Zn2SnO4 (P4122) doped with 3.1×10^21 cm^-3 Ce on Zn sites (12.5% substitution), ordered neutral dopants, site CN = 4 (O neighbors), undoped-host lattice (r2SCAN), w/o SOC | DFT-r2SCAN (remark: not checked against measurements) | mean energy of the minority-spin Ce f level in the conduction band (above the valence band edge) 5.57 eV | bottom of the minority-spin Ce f level in the conduction band (above the valence band edge) 5.02 eV | top of the minority-spin Ce f level in the conduction band (above the valence band edge) 6.89 eV | filling of the minority-spin Ce f level in the conduction band 0.0 % | share on Ce of the minority-spin Ce f level in the conduction band 78 %